DFT results

Ca2ScPuO6 [P21/c, monoclinic]
functional: r2SCAN+U
mean net atomic charge of Ca from Bader analysis: 1.59 e
mean net atomic charge of Sc from Bader analysis: 2.10 e
mean net atomic charge of Pu from Bader analysis: 2.56 e
mean net atomic charge of O from Bader analysis: -1.31 e